* NaNb3O8 [Pmmn]: r²SCAN elastic constant (C44) 7.0 GPa, elastic constant (C55) 14.3 GPa, elastic constant (C66) 41.6 GPa
* Hf8Rh3Ag [P4/mmm]: r²SCAN elastic constant (C11) 222 GPa, elastic constant (C12) 110 GPa, elastic constant (C13) 115 GPa, elastic constant (C33) 188 GPa, elastic constant (C44) 76.5 GPa, elastic constant (C66) 65.9 GPa
* Hf4SnSiC2 [P-6m2]: r²SCAN elastic constant (C11) 281 GPa, elastic constant (C12) 73.0 GPa, elastic constant (C13) 109 GPa, elastic constant (C33) 293 GPa, elastic constant (C44) 117 GPa
* Y3CoB7 [Cmcm]: r²SCAN elastic constant (C11) 297 GPa, elastic constant (C12) 71.2 GPa, elastic constant (C13) 72.7 GPa, elastic constant (C22) 326 GPa, elastic constant (C23) 72.1 GPa, elastic constant (C33) 379 GPa